Calculated properties

formula, case, theory, remark, result
"Si(100)-(2×1), with one Cl on each dimer atom", "etch step (*Si)2(*SiCl)Si• + SF4(g) → (*Si)2(*SiCl)SiF + SF3(g) (the dangling bond taking F from SF4), 1.18 nm² cell", r2SCAN+rVV10, not checked against measurements, "binding energy of the reactant on the surface before reaction (negative if bound) -0.43 eV; reaction energy at infinite separation of both reactants and products -1.64 eV; final-state energy before desorption, relative to the separated reactants -1.88 eV; E_des of the gaseous product 0.24 eV"
α-cristobalite SiO2(101) with 4.9 F per nm², "etch step (*O)3SiF + F(g) → (*O)2SiF2 + *O• (F• breaking the Si-O back bond, from the Si side), 1.63 nm² cell", r2SCAN+rVV10, not checked against measurements, binding energy of the reactant on the surface before reaction (negative if bound) -0.39 eV; reaction energy referenced to the separated reactants -1.02 eV